Simulation summary

Si-Si cleavage step of a-Si etching by aqueous OH⁻ (modeled at SiH<sub>2</sub>-SiH<sub>2</sub> in the ring cluster SiH<sub>2</sub>(SiH<sub>2</sub>)<sub>3</sub>), 1 M etchant, +3 explicit H2O, direct reaction, no adduct formed
functional: ωB97M-V/SMD//B3LYP-D4
remark: this method missed its lab check; the change with temperature is unreliable
free energy of activation ΔG<sub>act</sub> (80 °C, max. rise from reactants or any prior minimum): 62.9 kJ mol⁻¹
log10 of the reaction rate per bond in 1/s from the Eyring equation at 80 °C with 1 M etchant: 3.6

Si–Si oxidation reaction between the HO<sub>2</sub>⁻ anion and the Si(OH)<sub>3</sub>–SiH<sub>3</sub> molecular cluster model of silicon in water, 2 more waters included explicitly, 1 mol dm⁻³ etchant, oxidation proceeds stepwise
functional: ωB97M-V/SMD//B3LYP-D4
remark: this method missed its lab check; the change with temperature is unreliable
free energy of activation ΔG<sub>act</sub> (80 °C, max. rise from reactants or any prior minimum): 33.3 kJ mol⁻¹
log10 of the reaction rate per bond in 1/s from the Eyring equation at 80 °C with 1 M etchant: 7.9

aqueous cleavage of the Si-F bond of Si(OSiH3)3-F (a cluster model of fluorinated SiO2) by HO2⁻ (keeping its O-O bond), with 3 extra explicit water molecules and 1 M etchant, via an associative route
functional: ωB97M-V/SMD//B3LYP-D4
remark: this method missed its lab check; the change with temperature is unreliable
free energy of activation ΔG<sub>act</sub> (80 °C, max. rise from reactants or any prior minimum): 37.2 kJ mol⁻¹
log10 of the reaction rate per bond in 1/s from the Eyring equation at 80 °C with 1 M etchant: 7.4

aqueous cleavage of the Si-O bond of Si(OH)3-OC2H5 (a cluster model of deposited SiO2) by acid hydrolysis with H3O⁺, with 3 extra explicit water molecules and 1 M etchant, via an associative route
functional: ωB97M-V/SMD//B3LYP-D4
remark: this method missed its lab check; the change with temperature is unreliable; probably too high, as the hydronium must stay beside the bond
free energy of activation ΔG<sub>act</sub> (80 °C, max. rise from reactants or any prior minimum): 79.7 kJ mol⁻¹
log10 of the reaction rate per bond in 1/s from the Eyring equation at 80 °C with 1 M etchant: 1.1
free energy of activation ΔG<sub>act</sub> (160 °C, max. rise from reactants or any prior minimum): 97.2 kJ mol⁻¹
log10 of the reaction rate per bond in 1/s from the Eyring equation at 160 °C with 1 M etchant: 1.2

OH⁻-mediated B–N bond scission in the SiBN model cluster B(OH)<sub>2</sub>-NHSiH<sub>3</sub> in water, with 3 extra explicit water molecules and 1 M etchant, via an associative route
functional: ωB97M-V/SMD//B3LYP-D4
remark: this method missed its lab check; the change with temperature is unreliable
free energy of activation ΔG<sub>act</sub> (80 °C, max. rise from reactants or any prior minimum): 68.6 kJ mol⁻¹
log10 of the reaction rate per bond in 1/s from the Eyring equation at 80 °C with 1 M etchant: 2.7

cleavage of the B–O bond in the borosilicate glass model cluster B(OH)<sub>2</sub>–OSi(OH)<sub>3</sub> by aqueous HF in the presence of H<sub>3</sub>O⁺, explicit solvation by 3 extra waters, 1 molar etchant in preassociated form, associative channel
functional: ωB97M-V/SMD//B3LYP-D4
remark: this method missed its lab check; the change with temperature is unreliable
free energy of activation ΔG<sub>act</sub> (80 °C, max. rise from reactants or any prior minimum): 57.7 kJ mol⁻¹
common logarithm of the transition-state theory (TST) rate per bond per second with 1 molar pre-associated etchant at 80 °C: 4.3

Si–O bond-breaking step in the wet etching of SiO<sub>2</sub> (modeled by the Si(OH)<sub>3</sub>-OSiH<sub>3</sub> cluster) by CH3COOH(aq), with 3 extra explicit water molecules and 1 M etchant, via an associative route
functional: ωB97M-V/SMD//B3LYP-D4
remark: this method missed its lab check; the change with temperature is unreliable
free energy of activation ΔG<sub>act</sub> (80 °C, max. rise from reactants or any prior minimum): 91.7 kJ mol⁻¹
log10 of the reaction rate per bond in 1/s from the Eyring equation at 80 °C with 1 M etchant: -0.7

the aqueous cleavage of the Si-N bond of SiF2-NH in the ring SiF2NH(SiH2NH)2 (a cluster model of silicon nitride) by HF, 3 further explicit waters, etchant at 1 mol/L, associative path
functional: ωB97M-V/SMD//B3LYP-D4
remark: this method missed its lab check; the change with temperature is unreliable; ωB97M-V's Si-N barriers are far below those from measured etch rates
free energy of activation ΔG<sub>act</sub> (80 °C, max. rise from reactants or any prior minimum): 59.6 kJ mol⁻¹
log10 of the reaction rate per bond in 1/s from the Eyring equation at 80 °C with 1 M etchant: 4.0

wet-etch step in which HF in water breaks the In-N bond of the InN cluster model In(OH)<sub>2</sub>(H<sub>2</sub>O)-NHIn(OH)<sub>2</sub>(H<sub>2</sub>O), explicit solvation by 3 further H2O, 1 mol dm⁻³ etchant, mechanism in which the metal first coordinates the new ligand
functional: ωB97M-V/SMD//B3LYP-D4
remark: this method missed its lab check; the change with temperature is unreliable; the metal has fewer neighbors than in many solids, so may react far more easily than its film; the metal may hold too few waters; ωB97M-V's barriers on metals are below measured ones; forms with a further bridge, which can be much lower, were left out
free energy of activation ΔG<sub>act</sub> (80 °C, max. rise from reactants or any prior minimum): 78.9 kJ mol⁻¹
log10 of the reaction rate per bond in 1/s from the Eyring equation at 80 °C with 1 M etchant: 1.2

reaction of H<sub>2</sub>O<sub>2</sub> with Si(OSiH<sub>3</sub>)<sub>3</sub>–OH (model compound for SiO<sub>2</sub>) in water that cleaves the Si–O linkage but not the reagent's O–O bond, with 3 extra explicit water molecules and 1 M etchant, via an associative route
functional: ωB97M-V/SMD//B3LYP-D4
remark: this method missed its lab check; the change with temperature is unreliable
free energy of activation ΔG<sub>act</sub> (80 °C, max. rise from reactants or any prior minimum): 100.1 kJ mol⁻¹
log10 of the reaction rate per bond in 1/s from the Eyring equation at 80 °C with 1 M etchant: -1.9

the aqueous cleavage of the Si-As bond of Si(OH)3-AsH2 (a cluster model of arsenic-doped silicon) by HF, 3 further explicit waters, etchant at 1 mol/L, associative path
functional: ωB97M-V/SMD//B3LYP-D4
remark: this method missed its lab check; the change with temperature is unreliable
free energy of activation ΔG<sub>act</sub> (80 °C, max. rise from reactants or any prior minimum): 69.0 kJ mol⁻¹
log10 of the reaction rate per bond in 1/s from the Eyring equation at 80 °C with 1 M etchant: 2.7

reaction of H<sub>2</sub>O<sub>2</sub> with AlF<sub>2</sub>(H<sub>2</sub>O)–OAl(OH)<sub>2</sub>(H<sub>2</sub>O) (model compound for Al<sub>2</sub>O<sub>3</sub>) in water that cleaves the Al–O linkage but not the reagent's O–O bond, explicit solvation by 3 further H2O, 1 mol dm⁻³ etchant, mechanism in which the metal first coordinates the new ligand
functional: ωB97M-V/SMD//B3LYP-D4
remark: this method missed its lab check; the change with temperature is unreliable; the metal has fewer neighbors than in many solids, so may react far more easily than its film; the metal may hold too few waters; ωB97M-V's barriers on metals are below measured ones; forms with a further bridge, which can be much lower, were left out
free energy of activation ΔG<sub>act</sub> (80 °C, max. rise from reactants or any prior minimum): 53.6 kJ mol⁻¹
log10 of the reaction rate per bond in 1/s from the Eyring equation at 80 °C with 1 M etchant: 4.9

the aqueous cleavage of the Si-N bond of Si(NH2)3-NH2 (a cluster model of silicon nitride) by HF2⁻, 3 further explicit waters, etchant at 1 mol/L, associative path
functional: ωB97M-V/SMD//B3LYP-D4
remark: this method missed its lab check; the change with temperature is unreliable; ωB97M-V's Si-N barriers are far below those from measured etch rates
free energy of activation ΔG<sub>act</sub> (80 °C, max. rise from reactants or any prior minimum): 42.3 kJ mol⁻¹
log10 of the reaction rate per bond in 1/s from the Eyring equation at 80 °C with 1 M etchant: 6.6

the aqueous oxidation of the Si-H bond of Si(SiH3)2(OH)-H (a cluster model of silicon) by H2O2, 3 further explicit waters, etchant at 1 mol/L, multistep oxidation
functional: ωB97M-V/SMD//B3LYP-D4
remark: this method missed its lab check; the change with temperature is unreliable; probably too high, as this functional overestimates saddles with a long O-O bond
free energy of activation ΔG<sub>act</sub> (80 °C, max. rise from reactants or any prior minimum): 143.6 kJ mol⁻¹
log10 of the reaction rate per bond in 1/s from the Eyring equation at 80 °C with 1 M etchant: -8.4

Si–O bond cleavage in the silicon cluster model SiH(SiH<sub>3</sub>)<sub>2</sub>-OH by HF in aqueous solution, with 3 extra explicit water molecules and 1 M etchant, via an associative route
functional: ωB97M-V/SMD//B3LYP-D4
remark: this method missed its lab check; the change with temperature is unreliable
free energy of activation ΔG<sub>act</sub> (80 °C, max. rise from reactants or any prior minimum): 69.7 kJ mol⁻¹
log10 of the reaction rate per bond in 1/s from the Eyring equation at 80 °C with 1 M etchant: 2.6

aqueous cleavage of the Si-O bond of Si(CH=CH2)(OH)2-OSiH3 (a cluster model of a low-k film or a silane's monolayer) by HF with H3O⁺, explicit solvation by 3 extra waters, 1 molar etchant in preassociated form, associative channel
functional: ωB97M-V/SMD//B3LYP-D4
remark: this method missed its lab check; the change with temperature is unreliable
free energy of activation ΔG<sub>act</sub> (80 °C, max. rise from reactants or any prior minimum): 72.8 kJ mol⁻¹
common logarithm of the transition-state theory (TST) rate per bond per second with 1 molar pre-associated etchant at 80 °C: 2.1

Si(OH)<sub>2</sub>F–OSi(OH)<sub>3</sub> + H2O (aqueous Si–O cleavage assisted by H<sub>2</sub>SO<sub>4</sub>, SiO<sub>2</sub> cluster model), explicit solvation by 3 extra waters, 1 molar etchant in preassociated form, associative channel
functional: ωB97M-V/SMD//B3LYP-D4
remark: this method missed its lab check; the change with temperature is unreliable
free energy of activation ΔG<sub>act</sub> (80 °C, max. rise from reactants or any prior minimum): 76.4 kJ mol⁻¹
common logarithm of the transition-state theory (TST) rate per bond per second with 1 molar pre-associated etchant at 80 °C: 1.6
free energy of activation ΔG<sub>act</sub> (160 °C, max. rise from reactants or any prior minimum): 95.6 kJ mol⁻¹
common logarithm of the transition-state theory (TST) rate per bond per second with 1 molar pre-associated etchant at 160 °C: 1.4

F⁻-mediated hydrolysis of the Si–Ge linkage in the SiGe model compound SiH<sub>2</sub>(GeH<sub>3</sub>)-GeH<sub>3</sub> under aqueous conditions, 1 M etchant, +3 explicit H2O, direct reaction, no adduct formed
functional: ωB97M-V/SMD//B3LYP-D4
remark: this method missed its lab check; the change with temperature is unreliable; ωB97M-V's barriers for Ge and SiGe are far above those from measured etch rates
free energy of activation ΔG<sub>act</sub> (80 °C, max. rise from reactants or any prior minimum): 99.3 kJ mol⁻¹
log10 of the reaction rate per bond in 1/s from the Eyring equation at 80 °C with 1 M etchant: -1.8

Si–Ge scission by HF<sub>2</sub>⁻(aq) in SiGe underneath its native oxide (cluster model: Si(OSiH<sub>3</sub>)<sub>3</sub>-GeH<sub>3</sub>), with 3 extra explicit water molecules and 1 M etchant, via an associative route
functional: ωB97M-V/SMD//B3LYP-D4
remark: this method missed its lab check; the change with temperature is unreliable; B3LYP-D4 and ωB97M-V disagree, so the saddle may be misplaced; ωB97M-V's barriers for Ge and SiGe are far above those from measured etch rates
free energy of activation ΔG<sub>act</sub> (80 °C, max. rise from reactants or any prior minimum): 71.4 kJ mol⁻¹
log10 of the reaction rate per bond in 1/s from the Eyring equation at 80 °C with 1 M etchant: 2.3

aqueous reaction in which ethaneperoxoic acid oxidizes SiH<sub>2</sub>F-H at its Si–H bond, 3 more waters included explicitly, 1 mol dm⁻³ etchant, oxidation proceeds stepwise
functional: ωB97M-V/SMD//B3LYP-D4
remark: this method missed its lab check; the change with temperature is unreliable
free energy of activation ΔG<sub>act</sub> (80 °C, max. rise from reactants or any prior minimum): 97.5 kJ mol⁻¹
log10 of the reaction rate per bond in 1/s from the Eyring equation at 80 °C with 1 M etchant: -1.5

rupture of the Si–N linkage of Si(NH<sub>2</sub>)<sub>3</sub>-N(SiH<sub>3</sub>)<sub>2</sub>, a molecular model of silicon nitride, by HF together with H<sub>3</sub>PO<sub>4</sub> in aqueous medium, explicit solvation by 3 extra waters, 1 molar etchant in preassociated form, associative channel
functional: ωB97M-V/SMD//B3LYP-D4
remark: this method missed its lab check; the change with temperature is unreliable; probably overstates the barrier, as another protonated group would leave first; ωB97M-V's Si-N barriers are far below those from measured etch rates
activation free energy at 80 °C (largest rise from the reactants or any earlier minimum, on or off the pathway): 121.2 kJ mol⁻¹
common logarithm of the transition-state theory (TST) rate per bond per second with 1 molar pre-associated etchant at 80 °C: -5.1
activation free energy at 160 °C (largest rise from the reactants or any earlier minimum, on or off the pathway): 121.2 kJ mol⁻¹
common logarithm of the transition-state theory (TST) rate per bond per second with 1 molar pre-associated etchant at 160 °C: -1.7

Si–N bond cleavage by aqueous OH⁻ in the silicon nitride cluster model Si(NH<sub>2</sub>)F<sub>2</sub>-NHSiH<sub>3</sub>, with 3 extra explicit water molecules and 1 M etchant, via an associative route
functional: ωB97M-V/SMD//B3LYP-D4
remark: this method missed its lab check; the change with temperature is unreliable; ωB97M-V's Si-N barriers are far below those from measured etch rates
free energy of activation ΔG<sub>act</sub> (80 °C, max. rise from reactants or any prior minimum): 55.4 kJ mol⁻¹
log10 of the reaction rate per bond in 1/s from the Eyring equation at 80 °C with 1 M etchant: 4.7

the aqueous cleavage of the B-O bond of B(OH)2-OSi(OH)3 (a cluster model of borosilicate glass) by H2SO4, 3 further explicit waters, etchant at 1 mol/L, its parts already together, associative path
functional: ωB97M-V/SMD//B3LYP-D4
remark: this method missed its lab check; the change with temperature is unreliable
free energy of activation ΔG<sub>act</sub> (80 °C, max. rise from reactants or any prior minimum): 72.3 kJ mol⁻¹
common logarithm of the transition-state theory (TST) rate per bond per second with 1 molar pre-associated etchant at 80 °C: 2.2
free energy of activation ΔG<sub>act</sub> (160 °C, max. rise from reactants or any prior minimum): 90.5 kJ mol⁻¹
common logarithm of the transition-state theory (TST) rate per bond per second with 1 molar pre-associated etchant at 160 °C: 2.0

attack of aqueous HF, accompanied by HCl, that breaks the Si–Si bond of the Si cluster model Si(SiH<sub>3</sub>)<sub>2</sub>(OH)-SiH<sub>3</sub>, explicit solvation by 3 extra waters, 1 molar etchant in preassociated form, associative channel
functional: ωB97M-V/SMD//B3LYP-D4
remark: this method missed its lab check; the change with temperature is unreliable
free energy of activation ΔG<sub>act</sub> (80 °C, max. rise from reactants or any prior minimum): 127.2 kJ mol⁻¹
common logarithm of the transition-state theory (TST) rate per bond per second with 1 molar pre-associated etchant at 80 °C: -6.0

wet-etch step in which HCl in water breaks the Ge-O bond of Ge(OH)<sub>2</sub>F-OSiH<sub>3</sub> (cluster model of the oxide formed on SiGe), explicit solvation by 3 extra waters, 1 molar etchant in preassociated form, associative channel
functional: ωB97M-V/SMD//B3LYP-D4
remark: this method missed its lab check; the change with temperature is unreliable
free energy of activation ΔG<sub>act</sub> (80 °C, max. rise from reactants or any prior minimum): 36.3 kJ mol⁻¹
common logarithm of the transition-state theory (TST) rate per bond per second with 1 molar pre-associated etchant at 80 °C: 7.5

H<sub>2</sub>SO<sub>4</sub>-assisted Si(NHSiH<sub>3</sub>)<sub>2</sub>(OH)-NHSiH<sub>3</sub> + H2O reaction (aqueous Si–N cleavage, silicon nitride cluster model), explicit solvation by 3 extra waters, 1 molar etchant in preassociated form, associative channel
functional: ωB97M-V/SMD//B3LYP-D4
remark: this method missed its lab check; the change with temperature is unreliable; ωB97M-V's Si-N barriers are far below those from measured etch rates
free energy of activation ΔG<sub>act</sub> (80 °C, max. rise from reactants or any prior minimum): 43.7 kJ mol⁻¹
common logarithm of the transition-state theory (TST) rate per bond per second with 1 molar pre-associated etchant at 80 °C: 6.4
free energy of activation ΔG<sub>act</sub> (160 °C, max. rise from reactants or any prior minimum): 61.7 kJ mol⁻¹
common logarithm of the transition-state theory (TST) rate per bond per second with 1 molar pre-associated etchant at 160 °C: 5.5

Si–Si bond cleavage in the silicon cluster model Si(OH)<sub>3</sub>-SiH<sub>3</sub> by two HF molecules in aqueous solution, explicit solvation by 3 extra waters, 1 molar etchant in preassociated form, associative channel
functional: ωB97M-V/SMD//B3LYP-D4
remark: this method missed its lab check; the change with temperature is unreliable
free energy of activation ΔG<sub>act</sub> (80 °C, max. rise from reactants or any prior minimum): 88.2 kJ mol⁻¹
common logarithm of the transition-state theory (TST) rate per bond per second with 1 molar pre-associated etchant at 80 °C: -0.2

the aqueous oxidation of the In-Sb bond of InCl2(H2O)-SbH2 (a cluster model of InSb) by Br2, 3 further explicit waters, etchant at 1 mol/L, one-step oxidation
functional: ωB97M-V/SMD//B3LYP-D4
remark: this method missed its lab check; the change with temperature is unreliable; rough, as its top isn't a saddle; B3LYP-D4 and ωB97M-V disagree, so the saddle may be misplaced; the metal has fewer neighbors than in many solids, so may react far more easily than its film; the metal may hold too few waters; ωB97M-V's barriers on metals are below measured ones
free energy of activation ΔG<sub>act</sub> (80 °C, max. rise from reactants or any prior minimum): 55.4 kJ mol⁻¹
log10 of the reaction rate per bond in 1/s from the Eyring equation at 80 °C with 1 M etchant: 4.7

aqueous-phase oxidation of Ga(OH)<sub>2</sub>(H<sub>2</sub>O)-AsH<sub>2</sub> (a model cluster for GaAs) with H<sub>2</sub>O<sub>2</sub> at the Ga-As bond, multi-step oxidation in 1 M etchant, no added explicit water molecules
functional: ωB97M-V/SMD//B3LYP-D4
remark: this method missed its lab check; the change with temperature is unreliable; B3LYP-D4 and ωB97M-V disagree, so the saddle may be misplaced; probably too high, as this functional overestimates saddles with a long O-O bond; the metal has fewer neighbors than in many solids, so may react far more easily than its film; the metal may hold too few waters; ωB97M-V's barriers on metals are below measured ones
free energy of activation ΔG<sub>act</sub> (80 °C, max. rise from reactants or any prior minimum): 134.7 kJ mol⁻¹
log10 of the reaction rate per bond in 1/s from the Eyring equation at 80 °C with 1 M etchant: -7.1

the aqueous cleavage of the Ti-N bond of Ti(OH)3-NHTi(OH)3 (a cluster model of the oxidised surface of a nitride of Ti) by HF2⁻, 3 further explicit waters, etchant at 1 mol/L, a path on which the metal first binds the new group
functional: ωB97M-V/SMD//B3LYP-D4
remark: this method missed its lab check; the change with temperature is unreliable; the metal has fewer neighbors than in many solids, so may react far more easily than its film; the metal may hold too few waters; ωB97M-V's barriers on metals are below measured ones; forms with a further bridge, which can be much lower, were left out
free energy of activation ΔG<sub>act</sub> (80 °C, max. rise from reactants or any prior minimum): 38.1 kJ mol⁻¹
log10 of the reaction rate per bond in 1/s from the Eyring equation at 80 °C with 1 M etchant: 7.2

the aqueous cleavage of the Si-Si bond of Si(SiH3)2(OH)-SiH3 (a cluster model of silicon) by HF, 6 further explicit waters, etchant at 1 mol/L, associative path
functional: ωB97M-V/SMD//B3LYP-D4
remark: this method missed its lab check; the change with temperature is unreliable
free energy of activation ΔG<sub>act</sub> (80 °C, max. rise from reactants or any prior minimum): 104.4 kJ mol⁻¹
log10 of the reaction rate per bond in 1/s from the Eyring equation at 80 °C with 1 M etchant: -2.6

the aqueous cleavage of the Si-O bond of Si(OSiH3)F2-OSiH3 (a cluster model of SiO2) by HCl, 3 further explicit waters, etchant at 1 mol/L, its parts already together, associative path
functional: ωB97M-V/SMD//B3LYP-D4
remark: this method missed its lab check; the change with temperature is unreliable
free energy of activation ΔG<sub>act</sub> (80 °C, max. rise from reactants or any prior minimum): 99.6 kJ mol⁻¹
common logarithm of the transition-state theory (TST) rate per bond per second with 1 molar pre-associated etchant at 80 °C: -1.9